Ni3InAlSe2 in R-3m by DFT-r2SCAN → density 6.99 g/cm³, cohesive energy 3.88 eV/atom, states at Fermi level 0.483 per eV per atom
RbK5S3 in Imm2 by DFT-HSE06 → calculated least direct gap 3.30 eV
RhPb2 in Cmce by DFT-r2SCAN → bulk modulus 85 GPa
Mn2C6SbBr in P3m1 by r²SCAN+rVV10 → volume 16.8 Å³ per atom
La3HfSb5 in P63/mcm by r²SCAN+rVV10 → volume 28.3 Å³ per atom
MnFe(BO3)(CO3) in P2/c, transition: Néel by r²SCAN+U fit to orders, mean field → mean-field Néel temperature by the fit to orders 307 K
BaSrMg7Pt in P4mm by DFT-r2SCAN → formation energy -0.18 eV per atom
UO3 in P212121 by DFT-r2SCAN → bulk modulus 88 GPa